Relaxed structures from a DFT study of these cases:
- a Si dangling bond (backed by three O) with added NH2 near the interface of SiO2 on Si(110)
- a Si dangling bond (backed by three O) near the interface of SiO2 on Si(110)

They can include metastable forms and reference structures, such as a clean host or a free molecule. Learned potentials proposed many of the starting structures, and made any amorphous part.

A periodic cell (H7NO73Si152), relaxed in r2SCAN:
233
Lattice="10.8886 0 0 0 11.5491 0 -0.1241 0.8352 31.0585" pbc="T T T"
Si 1.525 4.082 0.548
Si 1.527 0.315 0.624
Si 7.944 2.16 0.646
Si 7.965 6.098 0.643
Si 1.45 7.892 0.641
Si 2.864 6.027 0.704
Si 2.74 9.863 0.7
Si 6.638 0.215 0.832
Si 2.923 2.2 0.785
Si 6.691 4.138 0.849
Si 8.075 9.929 0.788
Si 6.681 8.043 0.851
Si 9.514 2.194 2.446
Si 0.03 4.113 2.438
Si 9.527 6.043 2.448
Si 0.021 0.291 2.49
Si 0.007 7.958 2.529
Si 9.546 9.903 2.607
Si 4.074 6.042 2.714
Si 3.998 9.884 2.694
Si 5.356 0.246 2.762
Si 4.071 2.209 2.799
Si 5.413 4.125 2.782
Si 5.386 7.996 2.776
Si 1.3 0.279 4.505
Si 8.189 2.192 4.455
Si 1.293 4.125 4.474
Si 8.197 6.043 4.456
Si 1.302 7.964 4.52
Si 8.19 9.896 4.549
Si 6.825 0.265 4.575
Si 2.643 2.204 4.618
Si 6.845 4.122 4.597
Si 2.657 6.043 4.567
Si 6.835 7.969 4.597
Si 2.641 9.896 4.579
Si 9.504 2.193 6.42
Si 10.854 4.124 6.424
Si 9.502 6.05 6.426
Si 5.429 0.273 6.476
Si 10.86 0.273 6.453
Si 4.063 2.201 6.492
Si 5.437 4.121 6.487
Si 4.063 6.041 6.464
Si 5.43 7.968 6.489
Si 10.861 7.967 6.464
Si 4.06 9.895 6.469
Si 9.512 9.895 6.485
Si 1.349 0.271 8.375
Si 6.776 0.271 8.401
Si 2.705 2.199 8.406
Si 8.138 2.196 8.352
Si 1.341 4.122 8.352
Si 6.78 4.121 8.409
Si 2.709 6.044 8.387
Si 8.135 6.05 8.356
Si 1.349 7.968 8.383
Si 6.774 7.971 8.419
Si 2.71 9.894 8.403
Si 8.136 9.895 8.396
Si 4.058 2.196 10.329
Si 9.506 2.193 10.273
Si -0.026 4.124 10.274
Si 5.42 4.121 10.329
Si 4.062 6.047 10.314
Si 9.504 6.051 10.275
Si -0.014 7.97 10.311
Si 5.422 7.973 10.349
Si 4.059 9.894 10.34
Si 9.511 9.891 10.306
Si -0.02 11.817 10.299
Si 5.418 11.819 10.322
Si 2.68 2.195 12.235
Si 8.143 2.191 12.197
Si 1.33 4.129 12.203
Si 6.79 4.122 12.24
Si 2.698 6.05 12.228
Si 8.147 6.052 12.203
Si 8.16 9.893 12.232
Si 1.33 11.812 12.237
Si 6.79 11.807 12.231
Si 1.336 7.973 12.254
Si 6.787 7.981 12.276
Si 2.698 9.896 12.27
Si 4.069 2.179 14.128
Si 9.519 2.188 14.1
Si -0.028 4.12 14.124
Si 4.084 6.065 14.132
Si 9.5 6.057 14.122
Si 5.418 11.817 14.145
Si 5.412 4.109 14.153
Si -0.02 7.973 14.191
Si 5.418 7.992 14.211
Si 4.037 9.9 14.223
Si 9.499 9.887 14.169
Si -0.022 11.812 14.169
Si 8.204 2.194 16.029
Si 1.458 4.101 15.953
Si 8.068 6.049 15.986
Si 2.715 6.061 16.026
Si 2.771 2.16 16.071
Si 6.78 4.091 16.063
Si 8.079 9.902 16.052
Si 1.324 11.845 16.112
Si 6.779 11.848 16.058
Si 1.303 7.964 16.157
Si 6.704 7.986 16.197
Si 2.672 9.895 16.18
Si 0.164 4.185 17.846
Si 9.498 5.936 17.802
Si 9.627 2.322 17.929
Si 4.118 2.178 18.018
Si 5.45 4.109 18.021
Si 4.023 5.983 17.966
Si 10.682 7.955 18.003
Si 9.422 9.956 17.952
Si -0.048 11.817 18.049
Si 5.456 11.793 18.005
Si 5.279 7.935 18.166
Si 3.987 9.972 18.172
O 8.585 2.763 19.135
O 8.586 5.518 19.122
H 3.21 2.183 19.206
O 0.988 4.328 19.284
O 3.071 5.956 19.309
O 8.535 10.075 19.343
O 6.438 11.708 19.326
O 6.366 4.136 19.402
O 0.853 11.604 19.415
O 6.072 7.653 19.604
O 3.123 10.282 19.557
Si 7.954 4.144 19.71
Si 1.885 5.326 20.198
Si 7.441 10.841 20.248
Si 0.265 7.911 20.293
Si 1.757 10.649 20.367
O 1.009 6.548 20.791
O 1.049 9.253 20.76
H 9.826 7.938 20.934
Si 6.101 8.185 21.126
O 6.664 9.7 21.09
O 8.301 4.135 21.264
O 8.114 11.885 21.282
O 2.494 4.496 21.43
O 4.624 8.239 21.805
O 1.942 11.436 21.758
O 6.971 7.203 22.1
O 3.095 2.082 22.343
O 4.951 3.967 22.323
Si 3.356 3.671 22.487
Si 8.738 4.599 22.727
Si 7.712 0.818 22.776
O 6.617 2.002 22.761
O 9.184 6.162 22.816
Si 2.091 0.967 22.948
O 9.976 3.712 23.239
Si 6.088 3.406 23.346
Si 8.087 7.266 23.291
O 0.72 1.678 23.444
Si 4.443 8.337 23.414
O 8.41 8.854 23.472
O 7.013 11.136 23.514
O 9.037 1.266 23.56
O 7.371 4.364 23.589
O 3.194 9.269 23.796
Si 10.215 2.282 23.967
O 2.926 4.035 24.016
O 4.106 6.851 23.993
O 5.811 8.922 24.071
Si 7.225 9.719 24.215
O 2.73 11.786 24.253
H 0.382 9.264 24.667
O 0.816 10.118 24.699
O 5.335 3.264 24.787
O 7.793 6.828 24.844
Si 2.421 10.284 24.794
Si 3.882 3.776 25.305
Si 3.558 6.656 25.51
O 10.119 2.536 25.574
O 1.952 6.908 25.586
H 5.475 1.01 25.694
O 7.595 9.971 25.762
O 10.258 7.174 25.905
O 9.071 4.891 26.136
O 3.964 5.196 26.075
Si 8.787 6.484 26.079
N 6.274 0.844 26.28
O 3.275 2.642 26.263
O 2.953 10.066 26.315
H 6.825 1.671 26.434
O 4.287 7.774 26.393
Si 9.48 3.45 26.747
Si 0.782 7.041 26.693
Si 6.715 10.876 26.814
Si 4.058 9.194 27.12
O 5.408 10.016 27.124
O 8.143 2.814 27.429
O 8.117 7.059 27.429
O 1.399 1.315 27.57
O 1.025 8.337 27.617
Si 2.673 2.289 27.71
O 0.847 5.793 27.693
O 10.499 3.586 27.996
O 7.536 10.983 28.199
O 2.206 3.662 28.443
O 9.909 12.06 28.365
O 9.713 9.454 28.477
O 3.761 1.51 28.619
Si 0.814 4.473 28.6
O 7.444 4.969 28.738
O 3.767 8.799 28.669
Si 7.478 3.373 28.807
Si 7.42 6.569 28.794
Si 0.387 9.192 28.819
Si 0.585 12.133 28.753
O 5.945 2.895 28.888
O 5.893 7.111 28.874
O 1.15 10.62 28.912
Si 8.964 10.839 28.87
Si 4.819 2.076 29.696
Si 4.739 7.946 29.654
O 8.331 2.907 30.113
O 8.294 7.029 30.092
O 0.728 1.345 30.177
O 0.585 4.846 30.157
O 0.515 8.492 30.271
O 5.54 0.905 30.544
O 3.789 6.925 30.48
O 8.865 10.881 30.481
O 5.496 8.976 30.642
H 3.563 10.717 30.621
O 4.007 3.041 30.711
H 5.611 5.017 30.774

A periodic cell (H7NO73Si152, charge +1, net moment 1 μB), relaxed in r2SCAN:
233
Lattice="10.8886 0 0 0 11.5491 0 -0.1241 0.8352 31.0585" pbc="T T T"
Si 1.522 4.077 0.539
Si 1.529 0.314 0.613
Si 7.946 2.154 0.634
Si 7.965 6.095 0.635
Si 1.451 7.889 0.628
Si 2.865 6.02 0.697
Si 2.743 9.858 0.689
Si 6.635 0.213 0.824
Si 2.928 2.197 0.778
Si 6.691 4.135 0.841
Si 6.678 8.042 0.843
Si 8.078 9.927 0.778
Si 9.512 2.192 2.438
Si 0.031 4.107 2.431
Si 9.526 6.042 2.442
Si 0.025 0.285 2.482
Si 0.01 7.952 2.52
Si 9.544 9.902 2.601
Si 4.073 6.041 2.709
Si 3.995 9.882 2.686
Si 5.356 0.24 2.757
Si 4.071 2.208 2.795
Si 5.416 4.119 2.775
Si 5.389 7.991 2.772
Si 8.191 2.185 4.445
Si 8.2 6.038 4.449
Si 1.298 0.278 4.496
Si 1.291 4.124 4.466
Si 1.3 7.963 4.513
Si 8.192 9.89 4.543
Si 6.822 0.264 4.571
Si 2.645 2.198 4.614
Si 6.844 4.122 4.594
Si 2.66 6.036 4.562
Si 6.833 7.969 4.595
Si 2.644 9.888 4.575
Si -0.026 0.265 6.448
Si 9.501 2.194 6.414
Si 10.857 4.116 6.418
Si 9.501 6.049 6.422
Si 5.431 0.266 6.474
Si 4.06 2.2 6.491
Si 5.44 4.114 6.485
Si 4.06 6.042 6.463
Si -0.025 7.96 6.46
Si 5.432 7.962 6.489
Si 4.057 9.895 6.468
Si 9.51 9.895 6.482
Si 8.142 2.188 8.35
Si 1.344 0.273 8.375
Si 6.774 0.271 8.4
Si 2.707 2.192 8.406
Si 1.337 4.122 8.35
Si 6.779 4.121 8.408
Si 2.71 6.037 8.386
Si 8.139 6.042 8.354
Si 1.345 7.97 8.384
Si 6.772 7.971 8.42
Si 2.711 9.888 8.403
Si 8.14 9.887 8.396
Si 4.055 2.197 10.331
Si 9.503 2.194 10.275
Si -0.024 4.118 10.276
Si 5.422 4.115 10.331
Si 4.059 6.048 10.317
Si 9.501 6.052 10.278
Si -0.013 7.965 10.314
Si 4.055 9.895 10.344
Si 9.508 9.893 10.311
Si -0.018 11.811 10.303
Si 5.42 11.812 10.325
Si 5.423 7.967 10.352
Si 2.682 2.189 12.24
Si 8.144 2.187 12.201
Si 1.329 4.129 12.207
Si 6.786 4.124 12.245
Si 2.7 6.045 12.232
Si 8.147 6.048 12.205
Si 8.16 9.889 12.238
Si 1.327 11.813 12.243
Si 6.786 11.81 12.237
Si 1.333 7.974 12.26
Si 6.783 7.983 12.282
Si 2.7 9.891 12.277
Si 4.067 2.181 14.136
Si 9.516 2.19 14.105
Si -0.027 4.117 14.128
Si 4.083 6.066 14.137
Si 9.497 6.058 14.126
Si 5.412 4.106 14.16
Si -0.02 7.97 14.197
Si 5.418 7.989 14.218
Si 4.034 9.901 14.232
Si 9.497 9.889 14.177
Si -0.022 11.81 14.176
Si 5.418 11.814 14.154
Si 8.204 2.193 16.035
Si 1.456 4.104 15.957
Si 8.066 6.048 15.987
Si 2.715 6.06 16.03
Si 2.77 2.159 16.08
Si 6.776 4.092 16.071
Si 8.079 9.9 16.058
Si 1.322 11.846 16.12
Si 6.778 11.85 16.065
Si 1.301 7.965 16.165
Si 6.702 7.988 16.205
Si 2.671 9.895 16.188
Si 9.496 5.939 17.806
Si 9.625 2.324 17.938
Si 0.163 4.186 17.854
Si 4.115 2.179 18.028
Si 5.447 4.111 18.033
Si 4.02 5.987 17.974
Si 10.682 7.955 18.01
Si 9.421 9.956 17.96
Si 5.456 11.794 18.014
Si -0.049 11.818 18.06
Si 5.279 7.936 18.175
Si 3.986 9.973 18.18
O 8.576 2.767 19.133
O 8.578 5.521 19.117
H 3.203 2.178 19.211
O 0.988 4.331 19.286
O 3.06 5.966 19.307
O 8.531 10.071 19.345
O 6.444 11.712 19.326
O 6.363 4.141 19.411
O 0.855 11.606 19.419
O 6.07 7.657 19.609
O 3.12 10.281 19.56
Si 7.952 4.148 19.718
Si 1.884 5.329 20.206
Si 0.261 7.913 20.305
Si 7.442 10.843 20.255
Si 1.757 10.652 20.377
O 1.003 6.548 20.796
O 1.046 9.255 20.763
H 9.817 7.941 20.934
Si 6.097 8.189 21.135
O 6.658 9.705 21.091
O 8.315 4.142 21.264
O 8.121 11.886 21.282
O 2.502 4.499 21.428
O 4.619 8.245 21.808
O 1.946 11.438 21.763
O 6.97 7.207 22.102
O 3.103 2.084 22.336
O 4.958 3.972 22.32
Si 3.364 3.673 22.487
Si 8.746 4.607 22.731
Si 7.719 0.825 22.776
O 6.626 2.01 22.753
O 9.187 6.172 22.818
Si 2.101 0.974 22.951
O 9.985 3.72 23.241
Si 6.096 3.41 23.344
Si 8.086 7.272 23.294
O 0.731 1.685 23.444
Si 4.439 8.343 23.418
O 8.406 8.861 23.476
O 7.019 11.147 23.517
O 9.046 1.273 23.556
O 7.377 4.37 23.587
O 3.186 9.27 23.801
Si 10.224 2.288 23.965
O 2.933 4.035 24.015
O 4.109 6.855 23.993
O 5.806 8.934 24.072
Si 7.223 9.728 24.219
O 2.743 11.794 24.255
H 0.382 9.286 24.67
O 0.82 10.138 24.718
O 5.343 3.263 24.785
O 7.79 6.831 24.845
Si 2.426 10.295 24.8
Si 3.891 3.776 25.303
Si 3.559 6.653 25.508
O 10.125 2.538 25.572
O 1.952 6.897 25.583
H 5.445 0.979 25.69
O 7.59 9.98 25.766
O 10.258 7.173 25.902
O 9.068 4.89 26.134
O 3.973 5.195 26.074
Si 8.787 6.484 26.075
N 6.229 0.836 26.303
O 3.282 2.643 26.263
O 2.968 10.079 26.32
H 6.797 1.66 26.403
O 4.282 7.772 26.395
Si 9.48 3.45 26.74
Si 0.782 7.04 26.687
Si 6.706 10.873 26.823
Si 4.057 9.19 27.125
O 5.419 9.992 27.159
O 8.142 2.81 27.421
O 8.118 7.059 27.427
O 1.401 1.315 27.563
O 1.026 8.341 27.606
Si 2.674 2.292 27.704
O 0.844 5.801 27.701
O 10.496 3.586 27.995
O 7.536 10.995 28.203
O 2.204 3.662 28.443
O 9.913 12.062 28.362
O 9.713 9.455 28.478
O 3.754 1.51 28.623
Si 0.812 4.473 28.594
O 7.45 4.966 28.747
O 3.753 8.787 28.674
Si 0.589 12.132 28.744
Si 7.481 3.369 28.797
Si 7.421 6.566 28.788
Si 0.389 9.192 28.808
O 5.948 2.894 28.891
O 5.894 7.104 28.876
O 1.152 10.62 28.915
Si 8.967 10.843 28.864
Si 4.736 7.938 29.648
Si 4.82 2.075 29.689
O 8.334 2.901 30.108
O 8.293 7.033 30.09
O 0.73 1.344 30.172
O 0.581 4.839 30.156
O 0.519 8.486 30.261
O 5.536 0.9 30.542
O 3.794 6.914 30.483
O 8.871 10.887 30.479
O 5.489 8.969 30.643
H 3.572 10.718 30.616
O 4.016 3.041 30.714
H 5.607 5.01 30.771

A periodic cell (H7NO73Si152), relaxed in r2SCAN:
233
Lattice="10.8886 0 0 0 11.5491 0 -0.1241 0.8352 31.0585" pbc="T T T"
Si 1.53 4.073 0.539
Si 1.534 0.306 0.614
Si 7.95 2.151 0.635
Si 7.971 6.089 0.633
Si 1.457 7.883 0.63
Si 2.87 6.017 0.694
Si 2.747 9.854 0.689
Si 6.644 0.206 0.82
Si 2.93 2.191 0.776
Si 6.698 4.128 0.839
Si 6.687 8.033 0.841
Si 8.081 9.92 0.777
Si 9.52 2.184 2.436
Si 0.035 4.103 2.428
Si 9.534 6.034 2.437
Si 0.028 0.282 2.479
Si 0.014 7.949 2.518
Si 9.552 9.894 2.597
Si 4.08 6.032 2.704
Si 4.004 9.874 2.684
Si 5.363 0.237 2.752
Si 4.078 2.2 2.789
Si 5.42 4.115 2.771
Si 5.392 7.987 2.765
Si 8.195 2.182 4.444
Si 8.203 6.034 4.445
Si 1.306 0.269 4.494
Si 1.299 4.115 4.464
Si 1.308 7.954 4.508
Si 8.196 9.886 4.539
Si 6.831 0.256 4.565
Si 2.649 2.194 4.608
Si 6.852 4.112 4.587
Si 2.663 6.033 4.556
Si 6.841 7.96 4.586
Si 2.647 9.886 4.569
Si -0.022 0.263 6.442
Si 9.51 2.183 6.41
Si 10.86 4.113 6.413
Si 9.509 6.039 6.415
Si 5.435 0.263 6.465
Si 4.069 2.191 6.482
Si 5.444 4.111 6.476
Si 4.069 6.031 6.453
Si -0.021 7.957 6.453
Si 5.436 7.958 6.479
Si 4.066 9.885 6.458
Si 9.518 9.885 6.475
Si 8.144 2.186 8.342
Si 1.347 4.111 8.342
Si 8.142 6.039 8.345
Si 1.355 0.261 8.365
Si 6.783 0.261 8.39
Si 2.712 2.188 8.396
Si 6.787 4.111 8.398
Si 2.715 6.034 8.376
Si 1.356 7.958 8.372
Si 6.78 7.961 8.409
Si 2.717 9.884 8.392
Si 8.142 9.884 8.386
Si 4.064 2.186 10.319
Si 9.512 2.183 10.262
Si -0.02 4.114 10.264
Si 5.426 4.111 10.319
Si 4.068 6.037 10.304
Si 9.51 6.041 10.264
Si -0.008 7.96 10.3
Si 5.428 7.963 10.339
Si 4.065 9.884 10.33
Si 9.518 9.881 10.296
Si -0.013 11.807 10.289
Si 5.424 11.809 10.312
Si 2.686 2.185 12.225
Si 8.15 2.181 12.187
Si 1.337 4.119 12.193
Si 6.796 4.113 12.229
Si 2.705 6.04 12.218
Si 8.154 6.042 12.192
Si 1.342 7.964 12.244
Si 8.166 9.883 12.222
Si 1.336 11.802 12.227
Si 6.796 11.798 12.221
Si 6.793 7.971 12.266
Si 2.705 9.886 12.26
Si 4.076 2.17 14.118
Si 9.525 2.179 14.09
Si -0.022 4.11 14.114
Si 5.418 4.1 14.143
Si 9.506 6.048 14.112
Si 4.091 6.056 14.122
Si 5.425 11.808 14.135
Si -0.013 7.964 14.181
Si 5.424 7.983 14.201
Si 4.044 9.891 14.213
Si 9.506 9.879 14.159
Si -0.016 11.803 14.158
Si 1.465 4.092 15.942
Si 8.21 2.186 16.019
Si 8.075 6.041 15.975
Si 2.722 6.052 16.015
Si 8.085 9.894 16.042
Si 6.785 11.84 16.048
Si 2.778 2.152 16.061
Si 6.787 4.083 16.052
Si 1.31 7.955 16.146
Si 1.331 11.836 16.102
Si 6.71 7.978 16.187
Si 2.679 9.887 16.17
Si 0.171 4.178 17.835
Si 9.504 5.928 17.791
Si 9.634 2.315 17.919
Si 9.429 9.947 17.941
Si 4.124 2.17 18.008
Si 5.457 4.101 18.011
Si 4.03 5.976 17.956
Si 10.689 7.947 17.992
Si -0.042 11.809 18.039
Si 5.462 11.785 17.995
Si 5.286 7.927 18.156
Si 3.993 9.964 18.161
O 8.591 2.755 19.125
O 8.592 5.511 19.111
H 3.217 2.175 19.195
O 0.994 4.32 19.273
O 3.076 5.949 19.298
O 8.541 10.066 19.332
O 6.445 11.701 19.316
O 6.373 4.128 19.392
O 0.859 11.597 19.406
O 3.129 10.274 19.547
O 6.076 7.646 19.595
Si 7.961 4.137 19.7
Si 1.892 5.319 20.187
Si 7.448 10.833 20.237
Si 0.271 7.904 20.282
Si 1.763 10.642 20.358
O 1.016 6.54 20.78
O 1.055 9.245 20.75
H 9.831 7.93 20.922
Si 6.106 8.179 21.117
O 6.67 9.693 21.08
O 8.309 4.128 21.253
O 8.122 11.877 21.271
O 2.502 4.489 21.419
O 1.948 11.428 21.749
O 4.629 8.235 21.797
O 6.975 7.196 22.091
O 3.103 2.075 22.33
O 4.959 3.96 22.311
Si 3.363 3.664 22.475
O 6.625 1.996 22.749
Si 8.746 4.593 22.716
Si 7.72 0.811 22.764
O 9.19 6.156 22.806
Si 2.099 0.961 22.937
O 9.984 3.706 23.228
Si 6.096 3.399 23.335
Si 8.092 7.259 23.281
O 0.729 1.672 23.434
Si 4.448 8.332 23.406
O 9.045 1.26 23.548
O 8.415 8.848 23.463
O 7.022 11.131 23.504
O 7.378 4.357 23.578
O 3.198 9.262 23.789
Si 10.222 2.276 23.956
O 2.933 4.027 24.004
O 4.112 6.845 23.983
O 5.816 8.918 24.063
Si 7.231 9.713 24.206
O 2.739 11.781 24.243
H 0.388 9.264 24.664
O 0.823 10.117 24.698
O 5.343 3.256 24.776
O 7.798 6.821 24.834
Si 2.429 10.281 24.787
Si 3.889 3.768 25.294
Si 3.562 6.648 25.498
O 10.125 2.53 25.563
O 1.955 6.896 25.574
H 5.47 0.992 25.688
O 7.602 9.965 25.752
O 10.263 7.167 25.895
O 9.076 4.883 26.126
O 3.972 5.189 26.063
Si 8.792 6.477 26.069
N 6.27 0.831 26.275
O 3.282 2.634 26.252
O 2.965 10.064 26.308
H 6.821 1.659 26.42
O 4.289 7.765 26.383
Si 9.485 3.442 26.736
Si 0.787 7.033 26.682
Si 6.721 10.865 26.807
Si 4.064 9.185 27.113
O 5.42 9.998 27.123
O 8.148 2.805 27.417
O 8.122 7.052 27.418
O 1.405 1.308 27.558
O 1.033 8.331 27.603
Si 2.679 2.283 27.699
O 0.85 5.788 27.685
O 10.505 3.578 27.985
O 7.545 10.977 28.189
O 2.211 3.656 28.431
O 9.917 12.052 28.356
O 9.722 9.446 28.466
O 3.766 1.503 28.609
Si 0.819 4.466 28.59
O 7.452 4.96 28.727
O 3.77 8.788 28.661
Si 0.593 12.125 28.742
Si 7.484 3.364 28.796
Si 7.425 6.56 28.783
Si 0.397 9.184 28.806
O 5.951 2.887 28.878
O 5.898 7.1 28.864
O 1.159 10.613 28.9
Si 8.973 10.831 28.861
Si 4.744 7.935 29.645
Si 4.825 2.069 29.685
O 8.338 2.898 30.102
O 0.59 4.837 30.147
O 8.299 7.021 30.082
O 0.737 1.337 30.166
O 0.524 8.484 30.257
O 5.545 0.897 30.533
O 3.796 6.914 30.471
O 8.873 10.871 30.471
O 5.502 8.966 30.632
H 3.571 10.708 30.611
O 4.013 3.034 30.701
H 5.618 5.008 30.764

A periodic cell (H7NO73Si152), relaxed in HSE06:
233
Lattice="10.8886 0 0 0 11.5491 0 -0.1241 0.8352 31.0585" pbc="T T T"
Si 1.529 4.086 0.559
Si 1.527 0.315 0.655
Si 7.942 2.17 0.676
Si 2.868 6.035 0.714
Si 7.962 6.103 0.661
Si 1.452 7.896 0.676
Si 2.74 9.865 0.738
Si 2.922 2.202 0.806
Si 8.063 9.935 0.807
Si 6.633 0.225 0.855
Si 6.689 4.145 0.876
Si 6.676 8.045 0.874
Si 0.03 4.119 2.449
Si 0.018 0.296 2.513
Si 9.514 2.201 2.469
Si 9.525 6.046 2.464
Si 0.002 7.962 2.552
Si 9.544 9.908 2.619
Si 4.075 6.043 2.726
Si 4 9.887 2.723
Si 5.353 0.252 2.785
Si 4.072 2.214 2.817
Si 5.413 4.129 2.806
Si 5.383 7.998 2.796
Si 1.299 0.283 4.52
Si 8.19 2.196 4.471
Si 1.291 4.13 4.483
Si 8.197 6.046 4.468
Si 1.301 7.967 4.535
Si 6.827 0.27 4.59
Si 2.64 2.209 4.63
Si 6.847 4.125 4.616
Si 2.655 6.047 4.575
Si 6.836 7.972 4.61
Si 2.638 9.899 4.599
Si 8.189 9.899 4.559
Si 9.505 2.197 6.431
Si 10.853 4.127 6.43
Si 9.503 6.052 6.433
Si 5.428 0.276 6.484
Si 10.859 0.276 6.462
Si 4.063 2.204 6.498
Si 5.435 4.125 6.497
Si 4.063 6.045 6.468
Si 5.429 7.971 6.497
Si 10.86 7.97 6.474
Si 4.061 9.898 6.48
Si 9.512 9.898 6.492
Si 1.35 0.273 8.379
Si 6.777 0.274 8.404
Si 2.704 2.201 8.408
Si 8.137 2.199 8.356
Si 1.342 4.124 8.353
Si 6.78 4.124 8.413
Si 2.708 6.046 8.388
Si 8.134 6.052 8.358
Si 1.351 7.971 8.387
Si 6.774 7.973 8.423
Si 2.71 9.897 8.408
Si 8.134 9.897 8.398
Si 4.058 2.198 10.326
Si 9.507 2.195 10.271
Si -0.027 4.127 10.271
Si 5.419 4.123 10.327
Si 4.062 6.049 10.312
Si 9.505 6.053 10.271
Si -0.015 7.972 10.309
Si 5.421 7.974 10.349
Si 4.06 9.895 10.34
Si 9.512 9.893 10.304
Si -0.021 11.819 10.297
Si 5.417 11.821 10.322
Si 2.677 2.196 12.226
Si 8.142 2.192 12.19
Si 1.331 4.131 12.196
Si 6.791 4.125 12.232
Si 2.697 6.052 12.222
Si 8.147 6.054 12.195
Si 1.337 7.975 12.247
Si 8.16 9.894 12.227
Si 1.331 11.812 12.228
Si 6.792 11.808 12.225
Si 6.789 7.982 12.271
Si 2.699 9.897 12.265
Si 4.071 2.179 14.111
Si 9.522 2.188 14.086
Si -0.028 4.121 14.113
Si 5.409 4.111 14.137
Si 4.085 6.068 14.122
Si 9.502 6.059 14.109
Si 5.418 11.818 14.134
Si -0.019 7.974 14.179
Si 5.418 7.993 14.202
Si 4.038 9.9 14.213
Si 9.5 9.887 14.16
Si -0.022 11.812 14.154
Si 1.465 4.101 15.933
Si 2.775 2.16 16.05
Si 8.207 2.194 16.01
Si 6.787 4.09 16.034
Si 2.716 6.063 16.013
Si 8.066 6.052 15.965
Si 8.076 9.902 16.038
Si 6.781 11.849 16.042
Si 1.301 7.964 16.143
Si 1.329 11.845 16.09
Si 6.701 7.987 16.187
Si 2.67 9.894 16.163
Si 0.17 4.189 17.824
Si 9.498 5.933 17.777
Si 9.635 2.326 17.903
Si 4.031 5.973 17.948
Si 9.42 9.964 17.935
Si 4.127 2.177 17.989
Si 5.462 4.103 17.987
Si 10.672 7.957 17.982
Si -0.044 11.821 18.021
Si 5.456 11.789 17.986
Si 5.272 7.934 18.155
Si 3.982 9.974 18.154
O 8.603 2.76 19.114
O 8.592 5.507 19.095
H 3.223 2.19 19.176
O 0.987 4.333 19.261
O 3.093 5.916 19.295
O 8.545 10.1 19.329
O 6.429 11.695 19.309
O 6.379 4.122 19.363
O 0.854 11.612 19.385
O 3.12 10.297 19.535
O 6.06 7.656 19.593
Si 7.962 4.135 19.683
Si 1.892 5.319 20.178
Si 7.438 10.843 20.234
Si 0.272 7.912 20.266
Si 1.751 10.659 20.341
O 1.049 9.259 20.718
O 1.034 6.558 20.752
H 9.842 7.927 20.923
Si 6.107 8.18 21.116
O 6.675 9.69 21.068
O 8.295 4.129 21.237
O 8.089 11.889 21.277
O 2.473 4.493 21.424
O 1.911 11.438 21.738
O 4.635 8.234 21.802
O 6.978 7.202 22.088
O 3.046 2.079 22.334
O 4.92 3.937 22.312
Si 3.325 3.66 22.481
Si 8.712 4.585 22.706
Si 7.689 0.804 22.776
O 6.595 1.986 22.772
O 9.171 6.142 22.803
Si 2.05 0.959 22.936
O 9.933 3.69 23.235
Si 6.06 3.392 23.336
Si 8.088 7.254 23.285
O 0.682 1.663 23.441
Si 4.452 8.333 23.407
O 8.417 8.839 23.462
O 6.999 11.111 23.498
O 9.009 1.247 23.568
O 7.335 4.363 23.553
O 3.221 9.287 23.781
Si 10.181 2.268 23.97
O 2.908 4.028 24.011
O 4.087 6.86 23.993
O 5.828 8.89 24.063
Si 7.232 9.7 24.202
O 2.694 11.78 24.238
H 0.408 9.212 24.637
O 0.822 10.074 24.677
O 5.313 3.262 24.779
O 7.814 6.821 24.843
Si 2.42 10.275 24.779
Si 3.863 3.777 25.299
Si 3.553 6.665 25.512
O 10.09 2.534 25.575
O 1.951 6.922 25.607
H 5.563 1.069 25.701
O 7.606 9.958 25.743
O 10.262 7.165 25.937
O 9.064 4.889 26.148
O 3.954 5.199 26.06
Si 8.789 6.481 26.091
N 6.366 0.859 26.262
O 3.258 2.651 26.268
O 2.948 10.054 26.299
O 4.294 7.774 26.394
H 6.91 1.669 26.499
Si 0.787 7.044 26.72
Si 9.48 3.453 26.757
Si 6.742 10.874 26.792
Si 4.072 9.206 27.102
O 5.405 10.052 27.066
O 8.109 7.051 27.437
O 8.155 2.828 27.468
O 1.411 1.309 27.609
Si 2.679 2.293 27.722
O 0.869 5.796 27.713
O 1.024 8.331 27.652
O 10.517 3.595 27.988
O 7.55 10.946 28.184
O 9.917 12.045 28.394
O 2.213 3.662 28.455
O 9.722 9.445 28.517
O 3.786 1.53 28.618
Si 0.826 4.474 28.61
O 3.807 8.83 28.659
Si 7.488 3.387 28.842
O 7.439 4.978 28.767
Si 7.419 6.575 28.811
Si 0.591 12.124 28.784
O 5.961 2.901 28.927
O 5.897 7.12 28.892
Si 0.395 9.189 28.852
O 1.157 10.614 28.94
Si 8.965 10.827 28.886
Si 4.824 2.087 29.717
Si 4.744 7.963 29.66
O 8.339 2.931 30.15
O 8.287 7.033 30.112
O 0.729 1.328 30.21
O 0.597 4.84 30.167
O 0.524 8.499 30.305
O 3.774 6.958 30.479
O 8.829 10.882 30.49
O 5.535 0.918 30.571
O 3.998 3.041 30.727
O 5.499 8.978 30.663
H 3.563 10.716 30.66
H 5.603 5.021 30.807
